{"formula": "C substituting for Si at the Σ9 (221)[1-10] symmetric tilt grain boundary in fluorite CoSi2", "case": "substitutional at the most compressed Si site, one solute per 1.27 nm²", "xc": "r2SCAN", "remark": "not checked against measurements", "impurity segregation energy with respect to a substitutional lattice site in bulk CoSi₂ (negative if bound) [eV]": -1.22}